First-principles data

* tetragonal MgInGaSe4 [I-4, #82]: r2SCAN+rVV10 shifted to the HSE06 gap ordinary index no at 589 nm (E ⊥ c) 2.69, RI at 589 nm (along c) 2.67
* Ba2InF8 [P-1]: r2SCAN shifted to the HSE06 gap index of refraction at 589 nm along a principal axis tilted 46° from a 1.51, refractive index n for 589 nm light polarised at 51° to the c axis 1.52, principal refractive index at 589 nm (43° from b) 1.72